When orthorhombic La2PtSn3 (#44) is calculated with HSE06 hybrid DFT, the computed band gap is 0.00 eV.
When hexagonal YCuP (#187) is calculated with DFT (PBEsol), the Debye temperature from elastic wave velocities is 476.5 K.
We ran r2SCAN meta-GGA on stannite Cu2HgSnS4 and found that its atomic volume is 21.3 A^3/atom.
When Sc3RuAg2 (P4/mmm) (+2% uniaxial strain along [001]) is calculated with DFT (PBEsol), the mean density of states in a window of roughly ±0.2 eV centred on EF is 0.732 states/eV per atom, the energy relative to the unstrained structure is 2.038 meV/atom and the uniaxial stress (tension positive) is 1.442 GPa.
We ran rev-vdW-DF2 on tetragonal Ba4Cl3FAt4 (#121) and found that its atomic volume is 35.6 A^3/atom.
When orthorhombic CsNO2 (#38) is calculated with HSE06 hybrid DFT, the computed minimum direct band gap is 4.605 eV.
When monoclinic ordered Hg0.5Cd0.5S (#8) is calculated with r2SCAN meta-GGA, the crystal density is 6.091 g/cc, the ⟨dNN⟩ is 2.549 Å, the a is 13.85 Å, the b-axis lattice constant is 4.179 Å, the c-axis lattice parameter is 7.217 Å and the conventional-cell β is 100.1 degrees.
When rhombohedral LaFeO3 (R-3c) (at 7.5 GPa) is calculated with DFT (PBEsol), the computed band gap is 0.00 eV.
We ran HSE06 hybrid DFT on rhombohedral InGaSc2N4 (#160) (on the lattice of InGaAl2N4) and found that its computed band gap is 2.96 eV.
When tetragonal Mg4CuGa (#97) is calculated with HSE06 hybrid DFT (remark: without LO-TO splitting), the highest Γ-point phonon frequency is 251 cm⁻¹.
We ran HSE06 hybrid DFT on trigonal Ti3SbGa2N2 (#156) and found that its atomic volume is 15.6 A^3/atom.
When trigonal ScCu2InO4 (#164) is calculated with r2SCAN meta-GGA (remark: without LO-TO splitting), the highest Γ-point phonon frequency is 737 cm⁻¹.
When YLaSi2 (Pmc21) is calculated with HSE06 hybrid DFT, the computed band gap is 0.00 eV.
We ran PET-MAD-S 1.6 (machine-learned potential) on monoclinic K3BrCl2F6 (#12) and found that its E_form is -1.86 eV atom⁻¹.
We ran DFT (PBEsol) on tetragonal Zr4V4SnGe3 (#107) and found that its E_form is -0.62 eV atom⁻¹.
We ran DFT (PBEsol) on orthorhombic YRhC2 (#38) and found that its mean density of states in a window of roughly ±0.2 eV centred on EF is 0.208 states/eV per atom, its G_VRH is 78.95 GPa, its aggregate Young's modulus Y (VRH) is 204.6 GPa, its intraband plasma frequency ωp (isotropic average) is 2.619 eV, its orientation-averaged ρλ product is 30.88 10⁻¹⁶ Ω m² and its Poisson's ratio (Voigt–Reuss–Hill average) is 0.296.